Relaxed structures from a DFT study of these cases:
- an O dangling bond (backed by one Si) with added H near the interface of amorphous SiO2 on monolayer MoS2
- an O dangling bond (backed by one Si) near the interface of amorphous SiO2 on monolayer MoS2

They can include metastable forms and reference structures, such as a clean host or a free molecule. Learned potentials proposed many of the starting structures, and made any amorphous part.

A periodic cell (H7Mo16O86S32Si41, charge +1), relaxed in HSE06+D3(BJ):
182
Lattice="12.6898 0 0 0 10.9897 0 0 0 22.2049" pbc="T T T"
S 8.572 2.094 0.736
S 6.961 4.811 0.74
S 10.179 4.809 0.734
S 5.359 7.573 0.747
S 6.955 10.351 0.714
S 10.186 10.355 0.731
S 2.209 2.097 0.785
S 5.369 2.096 0.752
S 11.767 2.09 0.762
S 0.654 4.838 0.78
S 3.797 4.835 0.799
S 8.577 7.549 0.846
S 2.228 7.582 0.801
S 11.787 7.591 0.758
S 3.783 10.334 0.769
S 0.619 10.364 0.82
Mo 8.566 9.463 2.237
Mo 0.633 1.185 2.34
Mo 3.803 1.178 2.307
Mo 6.972 1.176 2.267
Mo 10.162 1.179 2.279
Mo 2.224 3.92 2.33
Mo 5.396 3.913 2.304
Mo 8.57 3.924 2.274
Mo 11.742 3.915 2.299
Mo 6.943 6.64 2.272
Mo 10.204 6.636 2.27
Mo 0.645 6.67 2.32
Mo 3.808 6.67 2.325
Mo 2.21 9.416 2.325
Mo 5.397 9.412 2.275
Mo 11.731 9.418 2.309
S 8.573 7.593 3.75
S 5.404 2.079 3.833
S 8.562 2.09 3.806
S 11.72 2.097 3.845
S 6.989 4.829 3.826
S 10.152 4.828 3.826
S 5.405 7.595 3.834
S 11.737 7.58 3.843
S 3.819 10.327 3.828
S 6.986 10.337 3.8
S 10.131 10.342 3.818
S 2.232 2.089 3.869
S 0.627 4.834 3.856
S 3.82 4.832 3.862
S 2.222 7.585 3.866
S 0.619 10.33 3.869
H 4.731 9.648 6.479
O 4.705 10.444 7.008
H 10.513 1.784 7.126
O 11.431 2.047 7.191
O 9.224 8.885 7.697
H 9.98 8.306 7.881
O 11.068 4.507 8.126
Si 11.847 3.105 8.338
O 0.785 3.266 8.283
O 6.979 9.961 8.279
Si 5.446 10.415 8.444
O 11.203 7.159 8.464
H 12.102 7.487 8.492
Si 8.256 9.229 8.934
O 5.3 0.908 9.059
O 3.214 2.543 9.237
Si 10.924 5.722 9.192
O 4.758 9.345 9.445
Si 1.657 2.73 9.556
O 9.409 5.767 9.736
O 7.872 7.916 9.803
Si 4.632 2.099 9.898
O 11.493 2.583 9.852
O 5.653 3.337 9.922
O 1.021 1.274 9.97
O 6.725 5.616 10.025
O 8.897 10.259 9.987
O 12.076 5.484 10.29
Si 8.067 6.435 10.371
O 11.28 0.09 10.56
Si 12.237 1.379 10.656
O 4.152 5.309 10.719
O 1.379 3.757 10.795
Si 5.641 4.699 10.78
O 1.764 6.331 10.902
Si 4.5 9.232 11.021
Si 9.748 0.013 11.092
Si 0.678 5.162 11.188
O 9.12 1.505 11.31
O 3.9 7.804 11.341
O 4.431 1.738 11.459
Si 3.254 6.37 11.522
O 3.427 10.344 11.494
O 5.872 9.461 11.878
O 8.17 6.32 11.987
O 12.525 1.66 12.23
Si 3.766 0.637 12.424
O 5.937 4.537 12.374
O 9.184 3.857 12.51
O 10.608 6.127 12.521
O 9.716 10.254 12.536
Si 8.682 2.33 12.633
O 7.071 2.312 12.828
O 0.278 5.232 12.769
Si 9.197 5.44 12.862
O 0.748 10.235 12.858
O 2.409 1.263 13.013
O 3.157 6.051 13.109
Si 0.862 0.839 13.168
O 12.466 7.814 13.231
Si 11.929 6.307 13.415
Si 5.974 9.992 13.412
Si 6.154 3.439 13.53
O 4.813 0.132 13.563
O 7.423 10.565 13.771
O 9.269 1.467 13.891
Si 0.7 8.966 13.851
Si 9.006 10.848 13.872
O 2.187 8.346 14.065
O 4.763 2.892 14.16
Si 2.743 6.869 14.434
O 5.723 8.753 14.416
O 8.976 5.576 14.451
O 0.442 1.105 14.698
O 6.95 4.018 14.83
O 11.47 6.127 14.967
O 9.628 10.168 15.185
O 1.555 6.128 15.273
O 0.11 9.527 15.264
O 4.059 6.979 15.37
Si 4.128 3.02 15.643
O 2.881 4.013 15.596
Si 9.963 6.174 15.57
Si 5.037 8.197 15.749
Si 0.282 0.024 15.88
O 9.346 7.635 15.867
O 3.605 1.597 16.174
Si 1.81 4.942 16.342
Si 6.82 3.798 16.426
Si 9.363 9.15 16.393
O 4.193 9.404 16.438
O 5.236 3.591 16.697
O 1.598 0.01 16.811
O 11.75 0.528 16.77
O 7.632 2.462 16.895
O 0.553 4.031 16.851
O 9.976 5.316 16.944
O 6.131 7.718 16.869
O 7.946 9.561 17.097
O 7.425 5.013 17.337
Si 2.683 1.053 17.372
O 10.562 9.166 17.46
O 2.433 5.606 17.681
Si 6.829 8.731 17.937
Si 4.058 9.672 18.025
O 9.656 1.195 18.085
Si 8.88 5.017 18.094
Si 11.241 0.994 18.216
O 1.959 2.245 18.178
Si 8.408 2.179 18.298
Si 0.654 3.216 18.271
O 3.62 0.197 18.375
O 12.031 2.351 18.63
O 2.932 8.644 18.572
O 5.584 9.54 18.615
O 9.038 3.585 18.81
O 0.093 8.543 18.753
Si 11.314 9.21 18.875
H 6.727 0.976 19.186
O 7.644 8.151 19.206
Si 2.15 5.434 19.268
O 9.108 6.081 19.292
O 11.481 10.775 19.289
O 7.398 1.617 19.428
O 0.98 4.302 19.431
Si 1.571 8.367 19.423
H 4.109 4.427 19.537
O 1.643 6.824 19.904
Si 8.944 7.542 19.913
O 10.306 8.406 19.898
O 3.526 5.023 20.008
O 1.578 9.439 20.625
H 2.426 9.765 20.931
O 8.476 7.394 21.504

A periodic cell (H7Mo16O86S32Si41, net moment 1 μB), relaxed in HSE06+D3(BJ):
182
Lattice="12.6898 0 0 0 10.9897 0 0 0 22.2049" pbc="T T T"
S 2.42 2.501 0.918
S 5.591 2.496 0.908
S 8.773 2.487 0.896
S 11.956 2.489 0.906
S 0.85 5.232 0.913
S 4.018 5.236 0.937
S 7.16 5.201 0.913
S 10.373 5.206 0.894
S 8.766 7.924 0.854
S 2.447 7.964 0.935
S 5.584 7.975 0.897
S 11.962 7.987 0.89
S 3.999 10.735 0.895
S 7.178 10.739 0.884
S 10.367 10.739 0.889
S 0.833 10.766 0.933
Mo 4.01 1.576 2.442
Mo 7.183 1.572 2.432
Mo 10.362 1.574 2.434
Mo 8.774 4.315 2.436
Mo 11.947 4.317 2.444
Mo 0.84 7.066 2.443
Mo 7.189 7.055 2.414
Mo 10.358 7.054 2.401
Mo 2.421 9.817 2.445
Mo 5.599 9.816 2.421
Mo 8.772 9.823 2.425
Mo 11.941 9.817 2.433
Mo 0.84 1.585 2.465
Mo 2.429 4.325 2.462
Mo 5.597 4.311 2.466
Mo 4.022 7.065 2.467
S 8.778 7.979 3.938
S 2.434 2.49 3.996
S 5.602 2.471 3.986
S 8.772 2.484 3.971
S 11.935 2.495 3.982
S 0.832 5.241 3.989
S 4.016 5.235 4.008
S 7.198 5.241 3.978
S 10.354 5.244 3.967
S 2.421 7.987 3.989
S 5.62 7.995 3.972
S 11.929 7.98 3.961
S 0.831 10.728 3.987
S 4.012 10.73 3.958
S 7.187 10.726 3.962
S 10.35 10.729 3.968
H 4.877 9.508 6.379
H 10.438 1.612 6.944
O 4.637 10.191 7.006
O 11.358 1.774 7.146
O 9.284 8.884 7.692
H 9.973 8.214 7.825
O 10.986 4.266 8.018
H 12.017 7.151 8.08
O 0.702 3.038 8.204
O 6.97 9.861 8.209
Si 11.764 2.868 8.253
O 11.107 6.923 8.274
Si 5.421 10.244 8.411
Si 8.231 9.112 8.879
O 5.228 0.743 9.006
Si 10.845 5.509 9.049
O 3.13 2.351 9.185
Si 1.57 2.534 9.489
O 4.812 9.177 9.463
O 9.334 5.572 9.604
O 7.82 7.729 9.617
Si 4.56 1.937 9.836
O 11.414 2.39 9.784
O 5.559 3.193 9.838
O 0.939 1.083 9.928
O 6.637 5.46 9.911
O 8.77 10.065 10.056
O 11.999 5.306 10.156
Si 7.996 6.264 10.222
O 11.19 10.898 10.531
Si 12.151 1.197 10.605
O 1.291 3.587 10.706
Si 5.559 4.557 10.694
O 4.071 5.172 10.658
O 1.681 6.162 10.82
Si 4.456 9.07 11.016
Si 0.588 4.997 11.081
Si 9.668 10.844 11.098
O 9.062 1.359 11.284
O 3.785 7.663 11.283
O 4.388 1.598 11.406
O 3.39 10.209 11.439
Si 3.16 6.22 11.465
O 8.102 6.182 11.838
O 5.786 9.245 11.943
O 12.44 1.506 12.174
O 5.87 4.407 12.285
Si 3.705 0.506 12.369
O 9.126 3.734 12.431
O 10.537 6.026 12.391
Si 8.615 2.21 12.589
O 9.661 10.136 12.561
O 0.179 5.08 12.66
Si 9.129 5.331 12.738
O 7.002 2.193 12.759
O 0.704 10.098 12.79
O 2.339 1.144 12.921
Si 0.8 0.702 13.103
O 3.061 5.912 13.055
O 12.435 7.676 13.141
Si 11.855 6.182 13.299
Si 5.892 9.866 13.441
O 4.726 0.009 13.534
Si 6.077 3.319 13.456
O 7.338 10.482 13.728
Si 0.651 8.831 13.787
O 9.188 1.367 13.867
Si 8.919 10.746 13.874
O 2.141 8.222 14.011
O 4.679 2.787 14.087
O 8.88 5.514 14.312
Si 2.69 6.742 14.39
O 5.676 8.699 14.526
O 0.399 0.967 14.634
O 6.881 3.899 14.746
O 11.387 6.001 14.842
O 0.051 9.396 15.192
O 9.496 10.06 15.195
O 1.507 6.032 15.259
O 4.024 6.844 15.302
Si 9.882 6.047 15.455
Si 4.056 2.906 15.582
O 2.835 3.931 15.572
O 9.284 7.501 15.81
Si 4.951 8.061 15.804
Si 0.214 10.882 15.821
O 3.502 1.486 16.092
Si 6.762 3.671 16.345
Si 1.763 4.849 16.335
Si 9.276 9.002 16.384
O 4.034 9.203 16.503
O 5.183 3.443 16.622
O 11.666 0.411 16.676
O 7.581 2.342 16.808
O 0.492 3.937 16.797
O 9.901 5.106 16.763
O 1.519 10.879 16.769
O 6.021 7.57 16.934
O 7.87 9.371 17.123
O 7.359 4.9 17.228
Si 2.605 0.944 17.314
O 10.518 9.037 17.391
O 2.363 5.491 17.697
O 9.577 1.075 18.008
Si 8.828 4.91 17.963
Si 6.75 8.576 18.002
Si 11.162 0.87 18.132
O 1.88 2.142 18.113
Si 3.968 9.565 18.08
Si 8.346 2.079 18.225
Si 0.567 3.106 18.21
O 3.557 0.12 18.324
O 11.945 2.234 18.532
O 5.509 9.444 18.625
O 8.974 3.492 18.714
O 0.011 8.412 18.704
O 2.839 8.609 18.73
Si 11.231 9.089 18.832
O 9.111 6.047 19.046
H 6.751 0.806 19.186
O 11.425 10.665 19.201
Si 2.039 5.31 19.286
O 7.539 8.015 19.281
O 7.329 1.55 19.361
O 0.861 4.178 19.387
Si 1.435 8.261 19.483
H 3.815 4.07 19.839
O 10.21 8.337 19.844
O 1.546 6.706 19.914
Si 8.892 7.38 19.928
O 3.365 4.875 20.092
O 1.281 9.296 20.708
H 2.079 9.625 21.121
O 8.634 6.972 21.461

A periodic cell (H7Mo16O86S32Si41, charge -1), relaxed in HSE06+D3(BJ):
182
Lattice="12.6898 0 0 0 10.9897 0 0 0 22.2049" pbc="T T T"
S 0.814 0.276 1.247
S 3.985 0.277 1.238
S 7.162 0.268 1.234
S 10.334 0.264 1.238
S 2.398 3.031 1.246
S 5.58 3.031 1.241
S 8.75 3.021 1.232
S 11.921 3.026 1.24
S 7.156 5.757 1.235
S 10.34 5.764 1.234
S 5.577 8.507 1.244
S 8.752 8.508 1.226
S 11.916 8.509 1.248
S 0.816 5.772 1.252
S 3.995 5.767 1.256
S 2.421 8.51 1.294
Mo 0.816 2.107 2.782
Mo 3.99 2.111 2.773
Mo 7.165 2.102 2.772
Mo 10.334 2.104 2.773
Mo 2.404 4.855 2.792
Mo 5.582 4.853 2.795
Mo 8.75 4.853 2.769
Mo 11.918 4.855 2.786
Mo 0.811 7.598 2.793
Mo 4.001 7.59 2.798
Mo 7.177 7.589 2.766
Mo 10.329 7.594 2.773
Mo 8.743 10.335 2.775
Mo 11.921 10.343 2.783
Mo 2.404 10.36 2.79
Mo 5.575 10.352 2.774
S 0.813 0.278 4.323
S 3.99 0.291 4.307
S 7.161 0.271 4.31
S 10.322 0.267 4.302
S 2.404 3.018 4.319
S 5.581 3.012 4.316
S 8.75 3.019 4.308
S 11.917 3.024 4.308
S 0.811 5.768 4.329
S 3.993 5.762 4.334
S 7.176 5.768 4.317
S 10.328 5.767 4.316
S 2.405 8.521 4.327
S 5.596 8.512 4.302
S 8.748 8.507 4.31
S 11.909 8.512 4.321
H 4.989 9.311 6.35
H 10.545 1.116 6.836
O 4.684 9.925 7.026
O 11.436 1.386 7.054
H 11.78 6.578 7.299
O 9.526 8.908 7.747
O 10.985 3.933 7.807
H 10.12 8.144 7.782
O 11.073 6.583 7.948
Si 11.779 2.554 8.096
O 0.713 2.759 8.052
O 7.1 9.738 8.113
Si 5.538 10.054 8.377
Si 10.84 5.209 8.799
Si 8.333 8.969 8.818
O 5.304 0.554 8.957
O 3.134 2.084 9.056
Si 1.572 2.274 9.348
O 7.919 7.497 9.344
O 9.343 5.291 9.392
O 5.038 8.985 9.479
O 11.413 2.135 9.64
Si 4.579 1.756 9.723
O 5.525 3.049 9.663
O 6.635 5.291 9.699
O 0.935 0.831 9.806
O 11.983 5.042 9.927
Si 8.028 6.042 9.988
O 8.716 9.8 10.144
Si 12.146 0.956 10.483
O 1.288 3.354 10.54
Si 5.549 4.418 10.509
O 4.079 5.069 10.474
O 11.176 10.66 10.45
O 1.647 5.932 10.62
Si 0.562 4.763 10.879
Si 4.469 8.882 10.967
O 3.624 7.549 11.086
Si 9.681 10.636 11.086
O 9.1 1.167 11.216
O 4.413 1.489 11.309
Si 3.111 6.063 11.283
O 3.46 10.098 11.296
O 8.123 5.989 11.602
O 12.442 1.31 12.04
O 5.698 8.908 12.03
O 5.862 4.266 12.099
O 10.555 5.891 12.173
Si 3.733 0.38 12.258
O 9.167 3.572 12.298
Si 8.63 2.058 12.487
O 0.153 4.871 12.457
Si 9.153 5.184 12.539
O 7.012 2.066 12.592
O 0.754 9.92 12.641
O 9.724 9.997 12.578
O 2.346 0.994 12.789
O 3.037 5.753 12.875
O 12.512 7.485 12.941
Si 0.815 0.522 12.971
Si 11.871 6.015 13.092
Si 6.079 3.191 13.283
Si 5.868 9.701 13.438
O 4.729 10.865 13.435
Si 0.69 8.646 13.632
O 7.329 10.334 13.574
O 9.149 1.239 13.801
Si 8.895 10.613 13.839
O 4.689 2.652 13.925
O 2.185 8.058 13.879
O 8.879 5.436 14.094
Si 2.729 6.571 14.238
O 0.392 0.771 14.496
O 6.888 3.787 14.557
O 11.396 5.855 14.63
O 5.688 8.679 14.656
O 0.056 9.198 15.026
O 1.561 5.873 15.136
O 4.101 6.653 15.092
O 9.387 9.95 15.197
Si 9.893 5.913 15.258
Si 4.085 2.747 15.433
O 2.848 3.751 15.442
O 9.316 7.362 15.652
Si 0.243 10.672 15.683
Si 4.924 7.85 15.8
O 3.569 1.309 15.935
Si 6.791 3.552 16.161
Si 1.802 4.691 16.22
Si 9.233 8.818 16.339
O 5.215 3.307 16.451
O 9.908 4.903 16.506
O 3.882 8.841 16.541
O 11.726 0.192 16.574
O 7.615 2.222 16.605
O 1.592 10.669 16.56
O 0.516 3.798 16.673
O 5.972 7.319 16.919
O 7.381 4.782 17.03
Si 2.652 0.744 17.137
O 7.826 9.101 17.101
O 10.499 8.878 17.306
O 2.417 5.313 17.586
O 9.603 0.962 17.789
Si 8.864 4.805 17.753
O 1.892 1.938 17.904
Si 11.171 0.7 17.997
Si 8.382 1.972 18.027
Si 6.715 8.308 18.009
Si 0.601 2.919 18.059
Si 3.909 9.347 18.083
O 3.585 10.931 18.173
O 11.971 2.062 18.378
O 8.995 3.387 18.518
O 12.655 8.313 18.65
O 5.459 9.206 18.58
O 9.187 6.007 18.717
Si 11.151 8.934 18.784
O 2.752 8.534 18.855
H 6.884 0.621 19.033
O 11.351 10.53 19.111
O 7.361 1.441 19.159
Si 2.057 5.14 19.176
O 0.937 3.952 19.257
O 7.473 7.751 19.284
Si 1.323 8.088 19.511
H 3.925 4.053 19.782
O 1.46 6.498 19.782
O 10.132 8.201 19.772
Si 8.876 7.102 19.92
O 3.378 4.795 20.034
O 1.07 8.956 20.84
O 8.718 6.567 21.351
H 1.74 8.927 21.531

A periodic cell (H8Mo16O86S32Si41), relaxed in r2SCAN+rVV10:
183
Lattice="12.6898 0 0 0 10.9897 0 0 0 22.2049" pbc="T T T"
S 2.402 2.713 1.56
S 5.575 2.71 1.563
S 8.746 2.705 1.557
S 11.922 2.707 1.553
S 7.155 5.443 1.565
S 0.822 5.461 1.563
S 3.989 5.451 1.57
S 10.334 5.45 1.563
S 2.411 8.199 1.597
S 5.573 8.197 1.569
S 8.747 8.199 1.575
S 11.914 8.196 1.573
S 0.815 10.948 1.566
S 3.984 10.949 1.563
S 10.334 10.946 1.555
S 7.153 10.951 1.56
Mo 0.819 1.793 3.115
Mo 3.989 1.794 3.115
Mo 7.162 1.79 3.117
Mo 10.334 1.789 3.112
Mo 2.403 4.539 3.126
Mo 5.575 4.535 3.127
Mo 8.747 4.532 3.119
Mo 11.922 4.542 3.11
Mo 0.812 7.284 3.13
Mo 3.994 7.277 3.131
Mo 7.162 7.274 3.119
Mo 10.334 7.28 3.127
Mo 2.402 10.042 3.13
Mo 5.572 10.036 3.122
Mo 8.742 10.035 3.112
Mo 11.917 10.033 3.121
S 2.402 2.704 4.677
S 5.575 2.701 4.679
S 8.752 2.7 4.676
S 11.923 2.718 4.65
S 3.989 5.447 4.688
S 7.165 5.447 4.682
S 10.332 5.446 4.671
S 0.809 5.451 4.683
S 2.403 8.204 4.686
S 5.585 8.195 4.67
S 8.742 8.2 4.674
S 11.915 8.202 4.686
S 10.32 10.944 4.66
S 0.809 10.957 4.683
S 3.987 10.964 4.674
S 7.16 10.951 4.676
H 4.823 8.703 6.932
O 11.107 1.373 7.152
H 11.829 6.741 7.244
O 4.59 9.512 7.4
H 10.792 0.55 7.541
O 10.974 3.982 7.665
H 10.231 8.364 7.685
O 9.7 9.178 7.735
O 11.026 6.666 7.771
O 0.627 2.745 7.905
Si 11.685 2.582 8.05
O 7.189 9.869 7.986
Si 5.654 10.103 8.461
Si 10.836 5.284 8.629
O 5.275 0.67 8.659
Si 8.419 9.102 8.72
O 3.1 2.166 8.837
O 8.024 7.579 9.092
Si 1.549 2.356 9.196
O 9.34 5.325 9.229
O 5.515 3.146 9.414
Si 4.563 1.851 9.482
O 6.622 5.428 9.466
O 11.398 2.281 9.636
O 12.005 5.167 9.739
O 0.925 0.942 9.763
Si 8.041 6.133 9.782
O 5.566 9.352 9.888
O 8.732 9.848 10.116
O 4.053 5.137 10.231
O 1.321 3.495 10.346
Si 5.541 4.521 10.255
O 1.658 6.092 10.427
O 11.194 10.775 10.399
Si 12.143 1.095 10.459
Si 0.59 4.903 10.689
O 3.731 7.658 10.665
Si 3.153 6.213 11.021
Si 9.695 10.723 11.036
O 9.115 1.257 11.119
O 4.41 1.556 11.067
Si 4.546 8.964 11.062
O 3.465 10.146 11.291
O 8.119 6.098 11.401
O 5.874 4.378 11.842
O 12.434 1.495 12.002
O 10.567 5.997 11.984
Si 3.751 0.524 12.116
O 9.144 3.686 12.174
O 0.19 5.013 12.274
O 6.982 2.154 12.395
Si 8.606 2.167 12.361
Si 9.15 5.31 12.357
O 5.446 8.755 12.399
O 0.743 10.098 12.494
O 9.731 10.114 12.543
O 2.369 1.167 12.645
O 3.145 5.987 12.636
O 12.537 7.629 12.734
Si 0.844 0.689 12.877
Si 11.892 6.154 12.895
Si 6.062 3.318 13.041
O 4.782 0.12 13.305
Si 0.701 8.793 13.445
O 7.307 10.349 13.526
Si 5.78 9.851 13.555
O 9.068 1.361 13.711
O 4.659 2.805 13.677
O 2.224 8.252 13.667
Si 8.859 10.728 13.781
O 8.877 5.622 13.908
Si 2.791 6.768 14.011
O 6.878 3.933 14.309
O 0.462 0.897 14.423
O 11.416 6.019 14.442
O 1.606 6.039 14.874
O 4.148 6.868 14.904
O 0.066 9.296 14.866
O 5.516 9.158 14.979
Si 9.911 6.068 15.064
Si 4.061 2.872 15.189
O 2.807 3.857 15.181
O 9.376 10.118 15.165
O 9.336 7.505 15.528
Si 0.289 10.748 15.563
O 3.577 1.422 15.705
Si 6.764 3.704 15.912
Si 4.814 7.995 15.853
Si 1.806 4.845 15.958
O 5.186 3.464 16.207
O 9.925 5.024 16.297
Si 9.254 8.939 16.26
O 7.588 2.376 16.373
O 0.506 3.978 16.439
O 1.653 10.715 16.422
O 11.778 0.242 16.482
O 3.654 8.694 16.741
O 7.368 4.941 16.776
Si 2.682 0.862 16.93
O 5.937 7.429 16.894
O 7.86 9.182 17.076
O 10.531 8.961 17.233
O 2.464 5.457 17.314
O 9.609 1.145 17.533
Si 8.843 4.93 17.5
O 1.879 2.067 17.641
Si 11.162 0.872 17.828
Si 8.356 2.115 17.791
Si 0.613 3.079 17.814
Si 6.682 8.447 17.942
O 3.649 0.116 17.984
Si 3.857 9.503 18.135
O 11.969 2.242 18.166
O 8.944 3.54 18.315
O 9.159 6.166 18.464
O 5.452 9.368 18.526
H 6.765 0.807 18.714
O 12.673 8.576 18.715
Si 11.152 9.14 18.713
O 7.348 1.543 18.916
Si 2.12 5.284 18.907
O 0.991 4.102 19.011
O 11.249 10.745 19.012
O 2.724 8.938 19.14
O 7.429 7.869 19.248
H 4.015 4.219 19.464
O 1.529 6.638 19.525
Si 8.893 7.252 19.628
Si 1.317 8.235 19.589
O 3.456 4.945 19.75
O 10.1 8.359 19.684
O 8.815 6.48 21.034
O 0.94 8.747 21.072
H 8.9 7.014 21.833
H 1.61 8.661 21.761

A periodic cell (H8Mo16O86S32Si41), relaxed in r2SCAN+rVV10:
183
Lattice="12.6898 0 0 0 10.9897 0 0 0 22.2049" pbc="T T T"
S 0.73 0.022 1.529
S 3.898 0.023 1.526
S 7.068 0.022 1.523
S 10.247 0.018 1.52
S 2.318 2.777 1.523
S 5.49 2.772 1.525
S 8.659 2.765 1.52
S 11.836 2.769 1.516
S 0.739 5.526 1.526
S 3.904 5.515 1.532
S 7.068 5.508 1.524
S 10.248 5.519 1.53
S 5.488 8.261 1.529
S 8.661 8.27 1.525
S 11.829 8.264 1.535
S 2.328 8.263 1.565
Mo 0.733 1.856 3.078
Mo 3.903 1.857 3.078
Mo 7.076 1.852 3.081
Mo 10.248 1.853 3.076
Mo 2.318 4.603 3.088
Mo 5.49 4.599 3.089
Mo 8.657 4.595 3.078
Mo 11.839 4.604 3.071
Mo 0.726 7.348 3.094
Mo 3.91 7.339 3.094
Mo 7.083 7.341 3.076
Mo 10.243 7.353 3.086
Mo 2.316 10.107 3.094
Mo 5.486 10.1 3.084
Mo 8.655 10.094 3.079
Mo 11.832 10.098 3.085
S 0.725 0.032 4.646
S 3.902 0.037 4.639
S 7.072 0.024 4.64
S 10.234 0.018 4.624
S 2.317 2.768 4.639
S 5.49 2.765 4.642
S 8.665 2.765 4.639
S 11.838 2.782 4.614
S 0.723 5.514 4.646
S 3.904 5.51 4.65
S 7.08 5.513 4.641
S 10.245 5.511 4.628
S 2.318 8.268 4.65
S 5.503 8.256 4.627
S 8.655 8.263 4.64
S 11.827 8.267 4.648
H 4.846 8.789 6.848
O 11.168 1.347 7.125
H 11.849 6.7 7.235
O 4.616 9.57 7.362
H 10.812 0.535 7.502
O 10.999 3.953 7.661
H 10.259 8.357 7.688
O 9.725 9.168 7.738
O 11.053 6.636 7.774
O 0.658 2.727 7.913
Si 11.717 2.554 8.041
O 7.214 9.857 7.993
Si 5.677 10.096 8.458
Si 10.856 5.253 8.627
O 5.321 0.659 8.715
Si 8.443 9.086 8.722
O 3.126 2.137 8.858
O 8.054 7.559 9.084
Si 1.572 2.327 9.205
O 9.358 5.297 9.222
O 5.53 3.143 9.432
Si 4.589 1.843 9.513
O 6.64 5.419 9.472
O 11.413 2.241 9.622
O 12.017 5.125 9.745
O 0.944 0.911 9.764
Si 8.065 6.115 9.776
O 5.557 9.288 9.853
O 8.75 9.822 10.127
O 4.077 5.143 10.245
Si 5.561 4.519 10.27
O 1.337 3.461 10.36
O 1.667 6.059 10.43
O 11.211 10.743 10.41
Si 12.161 1.063 10.456
Si 0.603 4.868 10.696
O 3.698 7.659 10.697
Si 3.154 6.198 11.036
Si 9.712 10.698 11.046
O 9.134 1.233 11.127
O 4.431 1.571 11.102
Si 4.55 8.953 11.053
O 3.495 10.159 11.278
O 8.145 6.081 11.395
O 5.893 4.372 11.859
O 12.451 1.47 11.999
O 10.589 5.983 11.981
Si 3.769 0.52 12.132
O 9.169 3.667 12.173
O 0.204 4.985 12.281
O 7.002 2.143 12.398
Si 8.626 2.149 12.365
Si 9.173 5.292 12.351
O 5.464 8.751 12.382
O 0.77 10.078 12.502
O 3.143 5.958 12.649
O 9.746 10.094 12.556
O 2.383 1.152 12.661
O 12.566 7.608 12.734
Si 0.858 0.67 12.882
Si 11.913 6.137 12.894
Si 6.083 3.304 13.051
O 4.789 0.097 13.324
Si 0.722 8.773 13.453
O 7.318 10.339 13.523
Si 5.795 9.83 13.553
O 9.084 1.345 13.718
O 4.682 2.791 13.695
O 2.243 8.229 13.686
Si 8.87 10.712 13.788
O 8.894 5.608 13.9
Si 2.802 6.74 14.026
O 6.905 3.909 14.322
O 0.463 0.878 14.426
O 11.432 6.011 14.44
O 1.619 6.014 14.894
O 4.164 6.834 14.912
O 0.08 9.276 14.871
O 5.547 9.115 14.969
Si 9.926 6.054 15.057
Si 4.087 2.854 15.208
O 2.835 3.841 15.21
O 9.37 10.102 15.18
O 9.343 7.487 15.525
Si 0.3 10.729 15.568
O 3.601 1.403 15.72
Si 6.793 3.683 15.925
Si 4.835 7.965 15.852
Si 1.824 4.823 15.982
O 5.217 3.439 16.224
O 9.945 5.002 16.282
Si 9.255 8.915 16.267
O 7.625 2.362 16.394
O 1.667 10.702 16.424
O 11.789 0.216 16.492
O 0.528 3.949 16.46
O 3.677 8.677 16.733
O 7.393 4.925 16.785
Si 2.703 0.838 16.941
O 5.949 7.396 16.903
O 7.867 9.148 17.096
O 10.529 8.938 17.242
O 2.471 5.442 17.34
Si 8.873 4.923 17.494
O 9.631 1.124 17.572
O 1.908 2.044 17.661
Si 11.186 0.838 17.847
Si 8.39 2.113 17.816
Si 0.637 3.048 17.834
O 3.664 0.083 17.993
Si 6.69 8.408 17.959
Si 3.871 9.47 18.136
O 11.998 2.204 18.188
O 8.987 3.542 18.324
O 9.201 6.175 18.435
O 5.46 9.326 18.543
O 12.688 8.525 18.681
Si 11.171 9.098 18.713
H 6.805 0.818 18.766
O 7.376 1.568 18.95
Si 2.131 5.259 18.933
O 1.006 4.074 19.033
O 11.276 10.701 19.022
O 2.734 8.895 19.13
O 7.437 7.824 19.266
H 4.03 4.197 19.485
O 1.534 6.607 19.56
Si 8.906 7.226 19.632
Si 1.321 8.206 19.58
O 10.137 8.306 19.699
O 3.47 4.921 19.772
O 0.915 8.757 21.04
O 8.731 6.499 21.055
H 9.509 6.217 21.548
H 1.567 8.689 21.749
